Formula  System  Functional  Remark  Result
rock-salt MgO with 8 Be for Mg in 16 formula units  lowest arrangement found, stress-free  r2SCAN+rVV10  not checked against measurements; the rock-salt cell is probably only metastable; the rock-salt cell is far from its ideal form  energy relative to 0.5 rock-salt MgO + 0.5 wurtzite BeO 419.3 meV per formula unit
α-cristobalite SiO2(101) with 4.9 single silanols per nm²  reaction O-SiMe3* + AlMe3 → O-AlMe2* + SiMe4 (inhibitor's displacement; following O-H* + SiMe3(NMe2) → O-SiMe3* + HNMe2; the grafted Si is bonded to one O of the surface), 1.63 nm² cell  rev-vdW-DF2//r2SCAN+rVV10  not checked against measurements  activation barrier (from the adsorbed state) 2.14 eV; transition-state energy (relative to the separated reactants) 1.13 eV; reverse barrier (from the adsorbed products) 2.33 eV
O vacancy near the amorphous Al2O3/β-Ga2O3(-201) interface  3.1 Å into the amorphous Al2O3 from interface 1, total charge +1, reaction: H in the O vacancy → the vacancy + H on a nearby anion  r2SCAN + transition-state theory with a kT/h prefactor  one path at one site in one model; the reactants have a lower arrangement; not checked against measurements  log10 of the zero-point-corrected forward rate per second (at 125 °C) -26.1; log10 of the zero-point-corrected forward rate per second (at 400 °C) -9.9
MoNCl2 adsorbed on Mo/N-terminated β-Mo2N(001)  -  rev-vdW-DF2  -  shortest bond from adsorbate Mo to surface Mo 2.73 Å; shortest bond from adsorbate Cl to surface Mo 2.51 Å; shortest bond from adsorbate N to surface Mo 2.05 Å; Mo-Cl bond length within the adsorbate 2.40 Å; Mo-N bond length within the adsorbate 1.72 Å
hydroxylated α-Al2O3(0001), with 15.3 bridging OH per nm²  band of the bend of OH bonded to two Al (the highest in wavenumber of 3 such; one mode per cell) at the reacting site after the step O-H* + SiMe3Cl → O-SiMe3* + HCl, 1.4 nm² cell  r2SCAN+rVV10  such values missed their lab check in r2SCAN+rVV10; the product may have lower forms  harmonic wavenumber 1039 cm-1; harmonic wavenumber with D in place of H 774 cm-1
4H-SiC  barium atom occupying a silicon lattice site (Ba_Si), Wyckoff 2a site, 4-fold coordinated by C, mean neighbour distance 1.88 Å  DD-RSH-CAM  -  highest stable charge 2 e; lowest stable charge -2 e
low-density non-crystalline InGaZnO4 (mass density 5.53 g/cm³)  96 O atoms, no defects, quench #3  r2SCAN  such values missed their lab check; a learned potential made the glass  mean size of the quadrupole coupling C_Q of ¹⁷O (over all) 3.93 MHz; mean size of the quadrupole coupling C_Q of ¹⁷O (over the 54 bonded to 3 metals) 4.89 MHz; mean size of the quadrupole coupling C_Q of ¹⁷O (over the 40 bonded to 4 metals) 2.65 MHz
β-Si3N4(0001) surface terminated with 6.0 OH nm⁻² and 6.0 NH nm⁻²  reaction O-H* + Ru(EtCp)(dmpd) → O-Ru(EtCp)* + Hdmpd (Ru(EtCp)(dmpd) = (2,4-dimethylpentadienyl)(ethylcyclopentadienyl)ruthenium), 1.50 nm² supercell, gas pressure 10 Pa  transition-state theory on HSE06-D3(BJ)//r2SCAN+rVV10  r2SCAN+rVV10 missed its lab check on sticking probabilities; the slab has a lower form  log10 of the net rate per site in s⁻¹, ignoring competing reactions (150 °C) -8.1; log10 of the net rate per site in s⁻¹, ignoring competing reactions (250 °C) -5.4; log10 of the net rate per site in s⁻¹, ignoring competing reactions (350 °C) -3.8; log10 of the net rate per site in s⁻¹, ignoring competing reactions (450 °C) -3.1
the gas-phase dissociation IrMeF → IrF + CH3  -  CCSD(T)//ωB97X-D3(BJ)  not checked against measurements; includes a large, rough spin-orbit shift; a ground state's spin is unsure  bond dissociation energy at 0 K 2.90 eV
amorphous In-Zn oxide (In:Zn = 5:1)  In atom (neighbours O at 2.09, 2.13, 2.18, 2.18 and 2.18 Å; H at 1.87 Å; nearest metal In at 3.13 Å; 1.87 Å from the defect) at an O vacancy holding one H (charge -1; as H on metal; the missing O was bonded to 3 In; nearest metals In at 1.9 Å, In at 2.0 Å, In at 2.4 Å, In at 2.7 Å and Zn at 4.0 Å)  r2SCAN  not checked against measurements; a learned potential made the glass; the structure isn't a minimum in HSE06; it may ionize in a larger cell; metals trap two of the electrons, and in HSE06 such forms are almost never as stable as charge +1; without the cell's charged background, about 0.2 eV higher per unit of positive charge; with the core hole its sign may differ  initial-state In 1s binding-energy shift (relative to its element's mean in the defect-free film) -0.59 eV; initial-state In 1s binding-energy shift (relative to the same atom without the defect) -0.12 eV
gas-phase dissociative ionization e⁻ + ZnMe(NMe2) → Zn(NMe2) + CH3⁺ + 2 e⁻  -  PBE0-D3(BJ)//ωB97X-D3(BJ)  not checked against measurements  thermochemical threshold energy at 0 K 13.13 eV
amorphous In-Ga-Zn-O (In:Ga:Zn = 3:1:2)  O atom (bonded to 2 In and 1 Ga; to 1 In, 1 Ga and 1 Zn without the defect; 3.98 Å from the defect) at an O vacancy holding one H (charge -1; as H on metal; the missing O was bonded to 1 In, 1 Ga and 2 Zn; nearest metals Zn at 1.9 Å, Ga at 1.9 Å, Zn at 2.4 Å, In at 3.2 Å and Ga at 3.4 Å)  r2SCAN  not checked against measurements; a learned potential made the glass; it may ionize in a larger cell; metals trap two of the electrons, and in HSE06 such forms are almost never as stable as charge +1; without the cell's charged background, about 0.2 eV higher per unit of positive charge; with the core hole its sign may differ  initial-state O 1s binding-energy shift (relative to its element's mean in the defect-free film) -0.11 eV; initial-state O 1s binding-energy shift (relative to the same atom without the defect) 0.04 eV
bare Cu(111) surface relative to amorphous SiO2 with 4.1 OH nm⁻²  initial uptake of (cyclopentadienyl)tris(dimethylamido)hafnium after the inhibitor methanethiol (100 Pa; a full layer wherever it stays), precursor partial pressure 10 Pa  transition-state theory on rev-vdW-DF2//r2SCAN+rVV10 (no better than guessing on published processes)  this method missed its lab check on sticking probabilities; first steps on ideal surfaces, not a film's selectivity; one patch of a glass that a learned potential made; the slab has a lower form; this approach missed its lab check on selectivity  log10 of the uptake rate on Cu(111) over that on SiO2 (150 °C) -24.6
MgO (halite structure)  (001)-oriented film under +2% biaxial strain, space group I4/mmm  LDA  not checked against measurements  calculated band gap 4.73 eV
the gas-phase reaction Al(CH2CHCH2)(C2H5)2 → Al(C2H5)2 + CH2CHCH2  -  a collision-limit estimate on ωB97M-V//PBE0-D3(BJ) with Lindemann falloff  not checked against measurements  log10 of an upper bound on the rate constant in s⁻¹ (300 °C, in 100 Pa of N2) -8.0
CH3CHI adsorbed on Cu(111)  -  RPBE//rev-vdW-DF2  the same calculation in rev-vdW-DF2 missed its lab check  formation energy (against CH4(g), HI(g) and H2(g)) 2.67 eV